Within DFT (LDA), a (101)-oriented surface of CoNiSi4 in P4/mmm, No. 123 (film 6.2 angstroms in thickness) (remark: doubtful) is found to have a density of states within about 0.2 eV of the Fermi level of 0.241 states/eV per atom.
LaLu5Al2O12 in Cm was studied in DFT (PBEsol), where its energy of formation equals -3.47 eV per atom.
A neutral O interstitial in LiAlO2 in P41212 (32-atom cell, from the pure elements) was studied in DFT (PBE) (remark: doubtful: it includes the strain energy of another functional's geometry), where its defect formation energy equals 1.82 eV.
Within DFT (PBE), a tin atom occupying an aluminum lattice site (site 4 of 6) in RuNiAl2 in P4mm, No. 99 (8.33% Sn doping) is found to have a lattice constant a of 3.024 Å, a lattice constant c of 17.32 Å, a mean distance from the doped site to its 14 nearest neighbours of 2.796 Å and a change in volume per atom of 2.332 %.
MgZnCl4 in P-4m2, No. 115 was studied in r2SCAN+D3(BJ), where its lattice constant a equals 3.757 Å and its lattice constant c equals 10.47 Å.
A (10-10)-oriented surface of dhcp Co (film 6.5 angstroms in thickness) was studied in DFT (r2SCAN), where its net moment equals 1.81 μB per atom.
A neutral carbon vacancy (site 3 of 6) in TiTaNbC3 in Pm, No. 6 (24 atoms per supercell) was studied in DFT (PBEsol), where its mean outward shift of the defect site's first shell of neighbours equals 0.065 Å and its largest shift of a host atom equals 0.081 Å.
Within rev-vdW-DF2, an antimony atom occupying a tellurium lattice site (site 1 of 2) in Al2TeSe in P3m1, No. 156 (1 out of 8) (remark: doubtful) is found to have a net spin moment of the cell of 0.293 μB and a largest spin moment on one atom of 0.018 μB.
Within DFT (r2SCAN), an arsenic atom occupying a silicon lattice site (site 4 of 4) in Ni3IrSi4 in Pm, No. 6 (1 out of 16) (remark: doubtful: it includes the strain energy of another functional's geometry) is found to have a substitution energy of 0.70 eV.
Within HSE06@PBE, a (010)-oriented surface of cotunnite-type BaI2 (film 5.4 angstroms in thickness) is found to have an ionization potential of 7.38 eV.
HfNbCN in P3m1, No. 156 was studied in DFT (PBEsol), where its density of states within about 0.2 eV of the Fermi level equals 0.176 states/eV per atom and its mean Fermi velocity equals 4.974 10⁵ m/s.
A (11-20)-oriented surface of ZnHgSTe in R3m, No. 160 (film 6.5 angstroms in thickness) was studied in PBE+D3 (remark: doubtful: it includes the strain energy of another functional's geometry), where its surface energy equals 0.49 J/m².
Within DFT (LDA), Mg2GeSiN4 in P21, No. 4 is found to have an energy of formation of -1.36 eV per atom.
A neutral iodine self-interstitial in Rb2O6IBr in R3m, No. 160 (30 atoms per supercell) was studied in DFT (LDA) (remark: doubtful), where its net spin moment of the cell equals 0.500 μB and its largest spin moment on one atom equals 0.125 μB.
Within DFT (r2SCAN), a (100)-oriented surface of In5N4As in Imm2, No. 44 (film 5.5 angstroms in thickness) is found to have an electron affinity of 4.51 eV.
An antimony atom occupying a selenium lattice site (site 1 of 3) in Mg4SSe3 in R3m, No. 160 (1 out of 12) was studied in MS2 (remark: doubtful: the moment doesn't fit the electron count, so bands are partly filled on this k-mesh), where its net spin moment of the cell equals 0.779 μB and its largest spin moment on one atom equals 0.223 μB.
The (11-20) surface of Al2AsSb in R3m (10.6 Å film) was studied in LAK, where its computed smallest direct gap equals 1.480 eV.
Within rev-vdW-DF2, a (100)-oriented surface of YRu2Si2 in I4/mmm, No. 139 (film 4.1 angstroms in thickness) (remark: doubtful: it includes the strain energy of another functional's geometry) is found to have a surface energy of 2.41 J/m².
Within EAM (force field), a (010)-oriented surface of WMo in Cmme, No. 67 (film 4.4 angstroms in thickness) is found to have a surface energy of 2.36 J/m².
A (001)-oriented surface of SnGe2O6 in C2/c, No. 15 (film 5.3 angstroms in thickness) was studied in DFT (PBEsol), where its surface energy equals 1.23 J/m².
Within DFT (PBEsol), V2AlC MAX phase is found to have a computed band gap of 0.00 eV. In the lab, it shows a band gap of 0 eV (MAX phase, a metal, no gap).
A neutral gallium self-interstitial in CuPt-ordered Ga2AsSb (28 atoms per supercell) was studied in revPBE+D3(BJ) (remark: doubtful), where its density of states within about 0.4 eV of the Fermi level equals 0.118 states/eV per atom.
The (110) surface of chalcopyrite AgGaS2 in I-42d (6.1 Å film) was studied in HSE06@PBE, where its computed smallest direct gap equals 2.939 eV. Experimentally, bulk AgGaS2 (I-42d) has a band gap of 2.6 eV.
Within DFT (PBEsol), NaAlGe in P4/nmm is found to have a density of states within about 0.2 eV of the Fermi level of 0.149 states/eV per atom.